First-principles data

With GGA-PBEsol, we obtain for hexagonal CuCo (P6₃/mmc) (ε_biax = +1.5% in the (0001) plane) a relative change in the (0001) interplanar spacing of -0.919 %. Calculations on trigonal NiCo₂Si₆ (P3̄m1) (ε_biax = -1% in the (0001) plane) with GGA-PBEsol yield a relative change in the (0001) interplanar spacing of 0.751 %. With GGA-PBEsol, we obtain for wurtzite GaAs (P63mc) (-1.5% biaxial strain in the (0001) plane) a relative change in the (0001) interplanar spacing of 0.655 %. Calculations on rhombohedral AuPt (R3̄m) (ε_biax = -0.8% in the (0001) plane) with GGA-PBEsol yield a relative change in the (0001) interplanar spacing of 0.974 %. With PBE+D3(BJ), we obtain for β-InSe (ε_biax = -4.5% in the (0001) plane) a relative change in the (0001) interplanar spacing of 2.668 %. Calculations on hexagonal Nb₂SrBa₃O₉ (P6₃/mmc) (ε_biax = -1.5% in the (0001) plane) with r²SCAN yield a relative change in the (0001) interplanar spacing of 1.337 %. Calculations on trigonal H₂CdO₂ (P3̄m1) (ε_biax = +0.5% in the (0001) plane) with r2SCAN+D3(BJ) yield a relative change in the (0001) interplanar spacing of -0.451 %. With PBE+D3(BJ), we obtain for trigonal CuSb₂GaTe₅ (P3m1) (ε_biax = +2.4% in the (0001) plane) a relative change in the (0001) interplanar spacing of -2.714 %. With GGA-PBEsol, we obtain for rhombohedral InNaS₂ (R3̄m) (ε_biax = +3% in the (0001) plane) a relative change in the (0001) interplanar spacing of -2.106 %. With rev-vdW-DF2, we obtain for trigonal Ge₂Ga₂Te₅ (P3̄m1) (ε_biax = +1.5% in the (0001) plane) a relative change in the (0001) interplanar spacing of -1.889 %. Calculations on 1T-TiSe₂ (ε_biax = -1% in the (0001) plane) with PBE+D3(BJ) yield a relative change in the (0001) interplanar spacing of 0.551 %. Calculations on Fe2Ni (P-3m1) (-2.4% biaxial strain in the (0001) plane) with GGA-PBE yield a relative change in the (0001) interplanar spacing of 1.262 %. Calculations on 1T-PtSe₂ (P3̄m1) (ε_biax = +1.5% in the (0001) plane) with PBE+D3(BJ) yield a relative change in the (0001) interplanar spacing of -1.971 %. With GGA-PBEsol, we obtain for rhombohedral FeBiO₃ (R3c) (ε_biax = +1.5% in the (0001) plane) a relative change in the (0001) interplanar spacing of -1.224 %. With GGA-PBE, we obtain for rhombohedral Cd₅SSe₂Te₂ (R3m) (ε_biax = -3% in the (0001) plane) a relative change in the (0001) interplanar spacing of 2.476 %. Calculations on trigonal NiCo₇Fe₂ (P3m1) (ε_biax = +3% in the (0001) plane) with GGA-PBE yield a relative change in the (0001) interplanar spacing of -1.870 %.